Computed values

formula & space group & theory & formation energy per atom [eV per atom] \\
\hline
ZrCuSiAs & P4/nmm & r2SCAN+rVV10 & -0.7 \\
trigonal Li2CoAl2Si & No. 156 & r2SCAN & -0.2 \\
orthorhombic Y2GaSn3 & No. 38 & r2SCAN & -0.6 \\
monoclinic Ge2TeSe & No. 11 & r2SCAN+rVV10 & -0.1 \\
monoclinic Ac2Hf3O9 & No. 12 & r2SCAN & -3.8 \\
orthorhombic ScTi2N3 & No. 71 & r2SCAN & -2.0 \\
tetragonal ScHf3Cd4 & No. 139 & r2SCAN & 0.0 \\
monoclinic Ti2O3F2·4H2O & No. 12 & r2SCAN+rVV10 & -1.9 \\